Simulation summary

Calculations on intergranular diffusion of boron along the Σ3(111)[1-10] symmetrical tilt boundary of bcc tungsten with r2SCAN (remark: this method missed its lab check) yield a segregation energy from its most stable site in bulk W (negative if bound) of -3.57 eV.